With r2SCAN+rVV10, we obtain for InGaP2(112) (P-4m2) [zincblende (110)]/InSb(110) (F-43m) an ideal work of separation (W_sep) of 0.71 J/m^2, a minimum atom–atom distance between film and substrate of 2.56 angstrom and an interface dipole (ID) of 0.28 eV. Calculations on the NiAl(110) (Pm-3m)/CaMg2Sb2(0001) (P-3m1) interface with r2SCAN+rVV10 with HSE06 band edges (remark: this method failed a lab check: a barrier's change between two metals on one substrate) yield an Ec − EF at the interface of 0.66 eV and an EF − Ev at the interface of 0.52 eV. Calculations on amorphous SiO2/largely crystalline HfO2 with an oxide layer of V, at 3.6×10¹⁴ cations/cm² with r2SCAN with HSE06's opening (remark: a learned potential made the glass; this method failed its lab check) yield a calculated Eg(slab) of 3.191 eV. Calculations on amorphous Y0.8B0.2O1.5 on GaN with dielectric-dependent PBE0 (remark: a learned potential made the glass) yield a calculated gate dielectric bandgap of 6.098 eV. With r2SCAN+rVV10, we obtain for Fd-3m C(100) on Ia-3 Ho2O3(110) an ideal work of separation (W_sep) of 1.82 J/m^2, a minimum atom–atom distance between film and substrate of 1.41 angstrom and an interface dipole (ID) of 3.02 eV. Calculations on I4/mmm ZrAl3(001) on R-3m MgAl2Se4(0001) with r2SCAN+rVV10 yield a minimum atom–atom distance between film and substrate of 3.09 angstrom and an interface dipole (ID) of 0.50 eV. With r2SCAN meta-GGA, we obtain for a crystalline MoScN2 gate electrode on HfO2, with 7 O/nm² at the interface (remark: a learned potential made the glass) a metal work function after separation from the dielectric of 5.147 eV. With r2SCAN+rVV10 with HSE06 band edges, we obtain for a HgCdTe2(100) (P-4m2) [zincblende (110)]/BaAu2O4(112) (I41/a) heterostructure an Ev(film) - Ev(substrate) of 1.38 eV and an Ec(film) - Ec(substrate) of -1.20 eV. With r2SCAN+rVV10, we obtain for TmMg(100) (Pm-3m)/ZrO2(001) (P42/nmc) (remark: this method failed a lab check: work of separation) an ideal work of separation (W_sep) of 3.14 J/m^2. Calculations on VH2 on β-Ga2O3(-201) with r2SCAN meta-GGA yield an interfacial energy of -0.88 J/m^2. Calculations on Pnma PtSi(101) on C2/c SrAl4O7(110) with r2SCAN+rVV10 with HSE06 band edges (remark: this method failed a lab check: a barrier's change between two metals on one substrate) yield an Ec − EF at the interface of 2.57 eV and an EF − Ev at the interface of 3.02 eV. Calculations on the 2D heterostructure PtS2/MoTeSe with r2SCAN+rVV10 yield an interlayer adhesion energy of 16.09 meV Å⁻², an interfacial distance of 3.386 angstrom and an interfacial dipole shift of 0.028 eV. Calculations on a crystalline Mo3TaC4 gate electrode on ZrO2, with 4.5 O/nm² at the interface with r2SCAN meta-GGA (remark: a learned potential made the glass) yield a metal work function after separation from the dielectric of 5.412 eV. With r2SCAN with hybrid band edges, we obtain for Be2Ta2O7 on a GaN substrate (remark: a learned potential made the glass; this method failed a lab check: barrier for electrons) an Ec(insulator) - Ec(semiconductor) of 1.564 eV. Calculations on Pnma YScO3(100) on Fm-3m Ir(100) with r2SCAN+rVV10 (remark: this method missed its lab check) yield an electronic contribution to the film's out-of-plane dielectric constant of 4.43. With r2SCAN+rVV10, we obtain for PbTiO3(210) (P4mm)/SrS(100) (Fm-3m) an ideal work of separation (W_sep) of 1.10 J/m^2, a minimum atom–atom distance between film and substrate of 2.48 angstrom and an interface dipole (ID) of 0.43 eV. With r2SCAN with HSE06 band edges, we obtain for the c-BN(110)–ZrIr2 interface (remark: this method failed its lab check) an Ec − EF at the interface of 2.75 eV and an EF − Ev at the interface of 3.04 eV. With r2SCAN+rVV10, we obtain for ZnAl2S4(110) (Fd-3m)/HfGeTe4(010) (Cmc21) an ideal work of separation (W_sep) of 0.16 J/m^2, a minimum atom–atom distance between film and substrate of 3.36 angstrom and an interface dipole (ID) of -0.05 eV. Calculations on ML antimonene on a Co(10-10) electrode with r2SCAN+rVV10 with HSE06 band edges (remark: the sheet didn't stay whole; this method failed a lab check: a barrier's change between two contacts, against spectra) yield an Ec − EF at the interface of 1.004 eV and an EF − Ev at the interface of 0.465 eV. With r2SCAN meta-GGA, we obtain for a largely disordered Y3Ni gate electrode on Al2O3, with 2 O/nm² at the interface (remark: a learned potential made the glass) a metal work function after separation from the dielectric of 3.014 eV and a work of separation W_sep without relaxation of 3.608 J/m^2. With r2SCAN+rVV10, we obtain for PtIn2(110) (Fm-3m)/ThGe(100) (Fm-3m) an ideal work of separation (W_sep) of 1.88 J/m^2, a minimum atom–atom distance between film and substrate of 2.69 angstrom and a work function difference (film minus the substrate) of 0.64 eV. Calculations on PtSe2(0001) (P-3m1)/Mg2V2O7(001) (P-1) with r2SCAN+rVV10 yield a minimum atom–atom distance between film and substrate of 2.89 angstrom and an interface dipole (ID) of 0.11 eV. With r2SCAN+rVV10 with HSE06 band edges, we obtain for a SnO2(100) (P42/mnm)/LaOF(100) (P4/nmm) heterostructure an Ev(film) - Ev(substrate) of -0.67 eV and an Ec(film) - Ec(substrate) of -4.21 eV. Calculations on HfRu on amorphous ZrO2 with r2SCAN with HSE06 band edges (remark: a learned potential made the glass; doubtful) yield an EF − Ev at the interface of 4.038 eV.